compound	symmetry	case	theory	remark	result	lab value
C54 titanium disilicide (001) surface	Fddd	10.6 Å film	DFT (PBE)	-	DOS within ~0.2 eV of EF 0.590 states/eV per atom	-
Ga2SrH2 (11-20) surface	P-3m1	8.9 Å film	PBE+rVV10L	doubtful	DOS within ~0.2 eV of EF 0.206 states/eV per atom	-
TaHfC2 (110) surface	P4/mmm	9.1 Å film	BLYP	-	DOS within ~0.2 eV of EF 0.226 states/eV per atom	-
NiCo2 (0001) surface	P-3m1	6.0 Å film	DFT (PBEsol)	-	DOS within ~0.2 eV of EF 1.373 states/eV per atom; near-EF spin polarization -78.28 %; maximum local spin moment 1.675 Bohr magnetons	-
Ru2YSi2	I4/mmm	-	r2SCAN+rVV10	-	DOS within ~0.2 eV of EF 0.460 states/eV per atom	-
VTiSi4 (110) surface	F222	8.1 Å film	DFT (PBEsol)	-	DOS within ~0.2 eV of EF 0.668 states/eV per atom	-
yttrium diboride	-	film with its surfaces parallel to the (11-20) planes, about 10 Å thick	DFT (PBEsol)	-	DOS within ~0.2 eV of EF 0.478 states/eV per atom	-
Au2Ti (100) surface	I4/mmm	6.8 Å film	DFT (PBEsol)	-	DOS within ~0.2 eV of EF 0.994 states/eV per atom; near-EF spin polarization 45.30 %; maximum local spin moment 0.956 Bohr magnetons	-
RuNiSi4	P4/mmm	(101) surface, 12.7 Å film	DFT (PBEsol)	-	DOS within ~0.2 eV of EF 0.315 states/eV per atom	-
Au	Fm-3m	-	r2SCAN+D4	-	DOS within ~0.2 eV of EF 0.264 states/eV per atom; mean magnitude of the group velocity on the Fermi surface 14.37 10⁵ m/s	-
MnRh	Pm-3m	-	PW91	-	DOS within ~0.2 eV of EF 0.756 states/eV per atom; mean magnitude of the group velocity on the Fermi surface 4.089 10⁵ m/s; near-EF spin polarization 79.47 %; maximum local spin moment 3.442 Bohr magnetons	MnRh (tetragonal CuAu (L1_0) type, P4/mmm): ordered moment 2.3 μB (for Mn, 77 K, neutron diffraction)
Sc2VN3	P-3m1	(10-10) surface, 5.3 Å film	r2SCAN+D3(BJ)	-	DOS within ~0.2 eV of EF 0.438 states/eV per atom	-
beta-tin (110) surface	I41/amd	16.5 Å film	RPBE	doubtful: the k-mesh, or the interpolation on it, may be too coarse	DOS within ~0.2 eV of EF 0.621 states/eV per atom	-
MnPdGe	-	(10-10) film, about 10 Å thick	r2SCAN meta-GGA	-	DOS within ~0.2 eV of EF 0.320 states/eV per atom; near-EF spin polarization -3.25 %; maximum local spin moment 3.923 Bohr magnetons	-
TaHf2C3 (001) surface	I4/mmm	6.9 Å film	DFT (PBEsol)	-	DOS within ~0.2 eV of EF 0.256 states/eV per atom	-
IrAl	-	(110) film, about 11 Å thick, with Ga for the outermost Al	rev-vdW-DF2	-	DOS within ~0.2 eV of EF 0.323 states/eV per atom	-
Mo2WSi6 (001) surface	Immm	9.6 Å film	DFT (PBE)	-	DOS within ~0.2 eV of EF 0.498 states/eV per atom	-
CoRhAl2	P4/mmm	(110) surface, 8.3 Å film	optB88-vdW	-	DOS within ~0.2 eV of EF 0.558 states/eV per atom; near-EF spin polarization -10.29 %; maximum local spin moment 0.249 Bohr magnetons	-
PdTe2	P-3m1	(10-10) surface, 17.7 Å film	revPBE	-	DOS within ~0.2 eV of EF 0.434 states/eV per atom	-
copper(II) oxide (101) surface	P42/mmc	15.1 Å film	r2SCAN meta-GGA	-	DOS within ~0.2 eV of EF 0.568 states/eV per atom	-
Au3Na2 (100) surface	Immm	9.5 Å film	DFT (PBE)	-	DOS within ~0.2 eV of EF 0.195 states/eV per atom	-
IrCoAl2	-	(110) film, about 8 Å thick, with Ti for the outermost Al	DFT (PBEsol)	-	DOS within ~0.2 eV of EF 0.788 states/eV per atom	-
Nb2Cr2CN	P4mm	(110) surface, 6.4 Å film	DFT-LDA	doubtful	DOS within ~0.2 eV of EF 0.650 states/eV per atom	-
Heusler ZrCu2Al	Fm-3m	(110) surface, 4.4 Å film	DFT-LDA	-	DOS within ~0.2 eV of EF 0.761 states/eV per atom	-
hafnium ditelluride	P-3m1	nanosheet, 3 layers	DFT-LDA	-	DOS within ~0.2 eV of EF 0.298 states/eV per atom	-
PtAgCu2	Pmm2	(110) surface, 4.4 Å film	WC	doubtful	DOS within ~0.2 eV of EF 0.473 states/eV per atom	-
CoFe	P21/m	(010) surface, 12.0 Å film	DFT (PBE)	-	DOS within ~0.2 eV of EF 0.904 states/eV per atom; near-EF spin polarization -68.15 %; maximum local spin moment 2.811 Bohr magnetons	-
ZrMoSe2Te2	Pm	-	r2SCAN+rVV10	-	DOS within ~0.2 eV of EF 0.534 states/eV per atom	-
ordered TiGe0.5Si1.5 (100) surface	C2	6.3 Å film	DFT (PBE)	-	DOS within ~0.2 eV of EF 0.631 states/eV per atom	-
Ti2CN (11-20) surface	R-3m	4.5 Å film	DFT (PBE)	-	DOS within ~0.2 eV of EF 0.432 states/eV per atom	-
WNb (010) surface	Cmmm	9.0 Å film	DFT (PBEsol)	-	DOS within ~0.2 eV of EF 0.840 states/eV per atom	-
Pt2SSe3	Pm	-	optB88-vdW	-	DOS within ~0.2 eV of EF 0.100 states/eV per atom	-